First-principles data

compound; symmetry; case; theory; result
27R-SiC; R3m; +2% uniaxial strain along [0001]; PET-OMat-S (machine-learned potential); "E_strained − E_unstrained 6.596 meV atom⁻¹; σ_uniaxial (tensile > 0) 9.938 GPa"
Al4N3P; P3m1; at 6 GPa; LDA; DOS within ~0.2 eV of E_F 0.107 states/eV per atom